First-principles data

Calculations on β-Ge3N4 with GLLB-SC yield a computed bandgap of 3.96 eV.
With GGA-PBEsol, we obtain for FeAlO3 (R32, No. 155) a unit cell dimension a of 4.885 Å and a c-axis lattice parameter of 13.31 Å.